| crystal | system | functional | remark | ¹⁷O quadrupolar coupling constant C_Q [MHz] |
|---|---|---|---|---|
| a-InGaZnO4 (cooling rate 270 K/ps) | O atom (bonded to 2 In and 1 Ga; 3.86 Å from the defect) at interstitial H (charge -1; as a hydroxyl; nearest metals Zn at 2.3 Å, In at 2.5 Å, In at 2.6 Å, In at 2.7 Å and In at 2.9 Å) | LAK on r2SCAN geometries | such values missed their lab check; a learned potential made the glass; metals trap two of the electrons, and in HSE06 such forms are almost never as stable as charge +1 | 4.58 |